GaAlN2 (10-10) surface in R-3m, 5.1-Å-thick slab by DFT (PBEsol) (remark: doubtful: it includes the strain energy of another functional's geometry) -> γ_surf 2.63 J/m²
chalcopyrite cadmium germanium diphosphide by WC -> calculated bandgap energy 0.76 eV [measured: band gap = 1.8 eV (0 K)]